DFT-PBEsol gives Fe₂Pd₃ in I4/mmm, tetragonal (on the lattice of Fe2Co3) a theoretical band gap of 0.0 eV.
DFT-PBE gives As₂MoNb in Pmm2, orthorhombic (+3% biaxial strain in the (010) plane, other dimensions held) a theoretical band gap of 0.0 eV.
DFT-PBE predicts that Au₄Zn in R-3m, rhombohedral (-2.4% biaxial strain in the (0001) plane) has a volume of 17 Å³/atom.
MACE-MPA-0 (machine-learned potential) gives Ag₂MoO₆Re in R-3, rhombohedral (remark: without LO-TO splitting) a highest zone-center phonon frequency of 643 cm-1.